DFT results

DFT (PBEsol) run on Zr5Ga3Ge in P63/mcm finished: net spin moment = 0.00 Bohr magnetons per atom